crystal & symmetry & system & functional & remark & result & experiment \\
\hline
tetragonal SbCrO3 & P4mm & under 6 GPa & PBE & doubtful & density of states within about 0.2 eV of the Fermi energy 0.111 states/eV per atom; spin polarisation of the electronic states near the Fermi level 81.79 % & - \\
Pd & Fm-3m & -0.5% uniaxial strain along [111] & RPBE & - & density of states within about 0.2 eV of the Fermi energy 2.299 states/eV per atom; average electron speed at the Fermi level 2.599 10⁵ m/s; strain energy 0.213 meV atom⁻¹; axial stress under uniaxial loading (tensile positive) -0.917 GPa & - \\
orthorhombic MoAg & Cmmm & +2.4% [100] uniaxial strain & r²SCAN & - & density of states within about 0.2 eV of the Fermi energy 0.648 states/eV per atom; average electron speed at the Fermi level 6.148 10⁵ m/s & - \\
hexagonal Ti3Co3GeSi2 & P-6 & - & PBEsol & - & density of states within about 0.2 eV of the Fermi energy 0.770 states/eV per atom & - \\
tetragonal NiAg2 & I4/mmm & - & WC & doubtful & density of states within about 0.2 eV of the Fermi energy 0.663 states/eV per atom & - \\
orthorhombic Ca2CdSb & Amm2 & constrained to the Ca2GaSb lattice & LAK & - & density of states within about 0.2 eV of the Fermi energy 0.205 states/eV per atom; average electron speed at the Fermi level 5.874 10⁵ m/s & - \\
hexagonal MoSnSe4 & P-6m2 & constrained to the MoReSe4 lattice & PBE+D3(BJ) & - & density of states within about 0.2 eV of the Fermi energy 0.345 states/eV per atom & - \\
SnSiCrO6 & R3 & on the lattice of SnSiMoO6 & rev-vdW-DF2 & - & density of states within about 0.2 eV of the Fermi energy 0.484 states/eV per atom; spin polarisation of the electronic states near the Fermi level 100 %; highest spin magnetic moment among all atomic sites 2.130 μB & - \\
InNaO & P4/mmm & -0.75% biaxial strain in the (001) plane & PBE+SOC & - & density of states within about 0.2 eV of the Fermi energy 0.222 states/eV per atom; average electron speed at the Fermi level 5.262 10⁵ m/s & - \\
Al4PBi2Sb & P3m1 & - & vdW-DF-cx & - & density of states within about 0.2 eV of the Fermi energy 0.052 states/eV per atom & - \\
WPdGe & P-62m & - & rSCAN & - & density of states within about 0.2 eV of the Fermi energy 0.622 states/eV per atom & - \\
tetragonal Sc2CuZnSi4 & P-4m2 & - & PBEsol & - & density of states within about 0.2 eV of the Fermi energy 0.442 states/eV per atom & - \\
hexagonal VMoN2 & P-6m2 & - & RPBE & - & density of states within about 0.2 eV of the Fermi energy 0.622 states/eV per atom & - \\
rhombohedral bismuth ferrite & - & - & PW91 & not the ground state & density of states within about 0.2 eV of the Fermi energy 0.638 states/eV per atom; spin polarisation of the electronic states near the Fermi level -58.13 %; highest spin magnetic moment among all atomic sites 3.129 μB & ordered moment 3.7 μB (perovskite, for Fe, neutron diffraction) \\
cubic nickel monosilicide & Fm-3m & - & PBE & - & density of states within about 0.2 eV of the Fermi energy 0.572 states/eV per atom; average electron speed at the Fermi level 8.083 10⁵ m/s & - \\
trigonal Hf2ZrC3 & P-3m1 & - & LDA & - & density of states within about 0.2 eV of the Fermi energy 0.148 states/eV per atom & - \\